{"compound": "Ba3SbBO3", "space_group": "No. 194", "method": "r2SCAN+rVV10", "calculated density [g/cm3]": 5.04, "energy above the convex hull of competing phases [meV/atom]": -47, "cohesive energy of the solid [eV atom⁻¹]": 5.61}
{"compound": "Sc5Hf3N8", "space_group": "No. 166", "method": "r²SCAN", "calculated density [g/cm3]": 7.92, "energy above the convex hull of competing phases [meV/atom]": -7, "cohesive energy of the solid [eV atom⁻¹]": 7.00, "density of states at the Fermi level [per eV per atom]": 0.20}
{"compound": "Sr2ZnWO6", "space_group": "I4/m", "method": "r²SCAN", "calculated density [g/cm3]": 6.92, "energy above the convex hull of competing phases [meV/atom]": -4, "cohesive energy of the solid [eV atom⁻¹]": 5.72}
{"compound": "Mg3WN4", "space_group": "Pmn21", "method": "r²SCAN", "calculated density [g/cm3]": 5.05, "energy above the convex hull of competing phases [meV/atom]": -153, "cohesive energy of the solid [eV atom⁻¹]": 5.11}
{"compound": "In2GeTe", "space_group": "No. 122", "method": "r2SCAN+rVV10", "calculated density [g/cm3]": 5.54, "energy above the convex hull of competing phases [meV/atom]": 6, "cohesive energy of the solid [eV atom⁻¹]": 3.18}
{"compound": "NiPd3Si4", "space_group": "No. 11", "method": "r²SCAN", "calculated density [g/cm3]": 7.22, "energy above the convex hull of competing phases [meV/atom]": 37, "cohesive energy of the solid [eV atom⁻¹]": 4.93, "density of states at the Fermi level [per eV per atom]": 0.26}
{"compound": "CaZrGe2O7", "space_group": "No. 5", "method": "r²SCAN", "calculated density [g/cm3]": 4.37, "energy above the convex hull of competing phases [meV/atom]": 5, "cohesive energy of the solid [eV atom⁻¹]": 5.90}
{"compound": "CsSb5S8", "space_group": "Cm", "method": "r2SCAN+rVV10", "calculated density [g/cm3]": 4.32, "energy above the convex hull of competing phases [meV/atom]": 49, "cohesive energy of the solid [eV atom⁻¹]": 3.26}
{"compound": "In2C4As2N2H16Se7", "space_group": "No. 15", "method": "r2SCAN+rVV10", "calculated density [g/cm3]": 3.42, "energy above the convex hull of competing phases [meV/atom]": 24, "cohesive energy of the solid [eV atom⁻¹]": 3.57}
{"compound": "MnCo3Ga2", "space_group": "Cmmm", "method": "r²SCAN", "calculated density [g/cm3]": 8.72, "energy above the convex hull of competing phases [meV/atom]": 14, "cohesive energy of the solid [eV atom⁻¹]": 4.03, "density of states at the Fermi level [per eV per atom]": 0.44}
{"compound": "BZO (BaZrO3)", "space_group": "No. 140", "method": "r²SCAN", "calculated density [g/cm3]": 6.18, "energy above the convex hull of competing phases [meV/atom]": -52, "cohesive energy of the solid [eV atom⁻¹]": 6.85, "experiment": "BaZrO3 (cubic perovskite, Pm-3m): density 6.24 g/cm³"}
{"compound": "CsCdIn3", "space_group": "No. 107", "method": "r2SCAN+rVV10", "calculated density [g/cm3]": 6.30, "energy above the convex hull of competing phases [meV/atom]": 58, "cohesive energy of the solid [eV atom⁻¹]": 2.18, "density of states at the Fermi level [per eV per atom]": 0.48}
{"compound": "Zn3InAlO6", "space_group": "R3m", "method": "r²SCAN", "calculated density [g/cm3]": 5.73, "energy above the convex hull of competing phases [meV/atom]": 33, "cohesive energy of the solid [eV atom⁻¹]": 4.55}
{"compound": "V(PO4)(OH)", "space_group": "P-1", "method": "r2SCAN+U", "calculated density [g/cm3]": 3.20, "energy above the convex hull of competing phases [meV/atom]": 11}
{"compound": "Cu2AlBSe4", "space_group": "No. 82", "method": "r2SCAN+rVV10", "calculated density [g/cm3]": 5.26, "energy above the convex hull of competing phases [meV/atom]": 31, "cohesive energy of the solid [eV atom⁻¹]": 4.09}
{"compound": "CaV2O(PO4)2", "space_group": "No. 62", "method": "r2SCAN+U", "calculated density [g/cm3]": 3.44, "energy above the convex hull of competing phases [meV/atom]": -19}
{"compound": "Dy2Hg3", "space_group": "No. 139", "method": "r²SCAN", "calculated density [g/cm3]": 12.65, "energy above the convex hull of competing phases [meV/atom]": 52, "density of states at the Fermi level [per eV per atom]": 0.48}
{"compound": "ordered In0.75Ga0.25Sb", "space_group": "No. 215", "method": "r2SCAN+rVV10", "calculated density [g/cm3]": 5.66, "energy above the convex hull of competing phases [meV/atom]": 12, "cohesive energy of the solid [eV atom⁻¹]": 2.96}
{"compound": "Na4GaAl2Ge3O12Br", "space_group": "No. 9", "method": "r²SCAN", "calculated density [g/cm3]": 3.09, "energy above the convex hull of competing phases [meV/atom]": -4, "cohesive energy of the solid [eV atom⁻¹]": 4.93}
{"compound": "Y3Ir3Al", "space_group": "No. 63", "method": "r²SCAN", "calculated density [g/cm3]": 10.01, "energy above the convex hull of competing phases [meV/atom]": 3, "cohesive energy of the solid [eV atom⁻¹]": 6.29, "density of states at the Fermi level [per eV per atom]": 0.53}
{"compound": "BaBS3", "space_group": "No. 58", "method": "r2SCAN+rVV10", "calculated density [g/cm3]": 2.86, "energy above the convex hull of competing phases [meV/atom]": 105, "cohesive energy of the solid [eV atom⁻¹]": 4.77}
{"compound": "Ag3NSeO3", "space_group": "No. 161", "method": "r2SCAN+rVV10", "calculated density [g/cm3]": 6.64, "energy above the convex hull of competing phases [meV/atom]": 331, "cohesive energy of the solid [eV atom⁻¹]": 3.31}
{"compound": "Sr5P8", "space_group": "C2/m", "method": "r2SCAN+rVV10", "calculated density [g/cm3]": 3.42, "energy above the convex hull of competing phases [meV/atom]": 5, "cohesive energy of the solid [eV atom⁻¹]": 4.00}
{"compound": "Ni2TiSi", "space_group": "Fm-3m", "method": "r²SCAN", "calculated density [g/cm3]": 6.78, "energy above the convex hull of competing phases [meV/atom]": 109, "cohesive energy of the solid [eV atom⁻¹]": 5.30, "density of states at the Fermi level [per eV per atom]": 0.54}